Computed values

r²SCAN+D3(BJ)-ATM run on orthorhombic Ba2In2O5, -1% biaxial strain in the (001) plane finished: ⟨ε_∞⟩ = 4.152, mean long-wavelength refractive index = 2.038